Computed values

At the DFT (r2SCAN) level, boron hopping between interstitial positions in cubic ScAl [Pm-3m, cubic] (highest-lying saddle configuration for diffusion in 3D, boron neighboured by 3 Al and 2 Sc, host aluminum dislodged from lattice sites) shows a QTAIM atomic charge q(B) of -2.67 e and a QTAIM atomic basin volume of B of 21.0 Å3.
At the DFT (r2SCAN) level, B trapped at a vacancy of Si in Mo3Si [Pm-3n] (B next to 12 Mo) shows a QTAIM atomic charge q(B) of -0.84 e and a QTAIM atomic basin volume of B of 11.7 Å3.
According to DFT (r2SCAN), B interstitial in a-Ru50Zr50 (relaxed from the largest voids, site-averaged) (remark: a learned potential made the glass) has a net Bader charge on B at the saddle point of the lowest-barrier jump of -0.79 e, a Bader volume of B at the transition state of the easiest hop of 11.5 Å3, a magnetic moment of B at the saddle point of the lowest-barrier hop of 0 μB and a shortest interatomic distance to B at the saddle point of the minimum-barrier jump of 2.02 Å.
According to DFT (r2SCAN), B substituting for N at the cation-centred (111) coherent twin boundary in cubic zirconium(III) nitride [Fm-3m, cubic] has a Bader charge on B at the site closest to the fault plane of -2.09 e, a dNN(B), site closest to fault plane of 2.277 Å, a Bader charge on B in the bulk-like region far from the fault of -2.15 e, a nearest-neighbor distance of B far from the fault of 2.299 Å and a relaxation volume far from the fault of 4.7 Å3.
At the DFT (r2SCAN) level, an extra B atom in amorphous WN (in one cell, at the most stable site, with nearby atoms W 2.05, W 2.13, W 2.29, W 2.30, W 2.38, W 2.52 Å away) (remark: a most stable site has a host atom moved to another place, and a lower one may have been missed; a learned potential made the glass) shows a Bader charge QB of boron of -0.98 e, a rough estimate of the partial volume of boron of 5.7 Å3 and a maximum host-atom displacement d_max (found for nitrogen) of 2.39 Å.